β-Nb$_2$C, point defect $\mathrm{Ag_{Nb}}$, 1 in 18 by r²SCAN => substitutional energy 3.45 eV
GaI$_2$ (space group C2), point defect $\mathrm{Br_{I}}$ (site 2 of 2), 1 in 16 by HSE06 => substitutional energy -0.43 eV
wurtzite GaP (space group P63mc), Li substituting for Ga, 1 in 18 by LDA (remark: doubtful: it includes the strain energy of another functional's geometry) => substitutional energy 1.70 eV
Cr3Si-type PtMo$_3$, point defect $\mathrm{Al_{Pt}}$, 1 in 8 by GAM => substitutional energy -0.79 eV
Bi$_2$Ba$_2$O$_7$ (space group Imma), point defect $\mathrm{As_{Bi}}$ (site 1 of 2), 1 in 8 by PET-MAD-S 1.6 (machine-learned potential) => substitutional energy -0.67 eV
Ir$_3$Ca$_2$O$_8$ (space group R$\bar{3}$m), point defect $\mathrm{Na_{Ca}}$, 1 in 4 by SG4 => substitutional energy 3.24 eV
CoTaTe$_2$ (space group P2$_1$/c), point defect $\mathrm{Se_{Te}}$ (5-fold site), 1 in 16 by r²SCAN+rVV10 (remark: doubtful: it includes the strain energy of another functional's geometry) => substitutional energy -0.47 eV
In$_6$Ag$_4$Au$_5$ (space group Cm), point defect $\mathrm{Pb_{Ag}}$ (site 3 of 4), 1 in 12 by PBEsol => substitutional energy -0.41 eV
SnSi6C2Ge5 (space group R3m), Ga substituting for Si (site 5 of 6), 1 in 18 by HSE06 => substitutional energy 0.42 eV
GaAg$_5$Ba$_6$ (space group C2/m), point defect $\mathrm{In_{Ag}}$ (site 3 of 3), 1 in 10 by BEEF-vdW (remark: doubtful: it includes the strain energy of another functional's geometry) => substitutional energy -0.25 eV
Si$_2$GeSn (space group Fmm2), point defect $\mathrm{In_{Si}}$, 1 in 16 by PET-OMat-S (machine-learned potential) => substitutional energy 0.31 eV
CuPt$_3$Ba$_2$Ge$_4$ (space group C222), point defect $\mathrm{Al_{Pt}}$ (4-fold site), 1 in 9 by r²SCAN => substitutional energy 0.65 eV
Al$_{10}$Cu$_2$MoW$_3$ (space group P4/mmm), point defect $\mathrm{Zn_{Al}}$ (next to 6 Al, 2 Cu, 1 Mo and 3 W), 1 in 20 by PBEsol => substitutional energy 0.58 eV
Al$_2$Ti$_3$Hf$_2$C$_3$ (space group R3m), point defect $\mathrm{B_{C}}$ (next to 6 Hf), 1 in 12 by PET-MAD-S 1.6 (machine-learned potential) => substitutional energy 1.55 eV
HgSnS$_2$ (space group P3m1), point defect $\mathrm{Bi_{S}}$ (site 1 of 2), 1 in 18 by HSE06 (remark: doubtful: it relaxed to a cell whose proportions differ from the given one's by over 8%) => substitutional energy 2.25 eV
Li$_3$SbS$_4$ (space group I$\bar{4}$2m), point defect $\mathrm{Sn_{Sb}}$, 1 in 8 by r²SCAN-L (remark: doubtful: it includes the strain energy of another functional's geometry) => substitutional energy 0.52 eV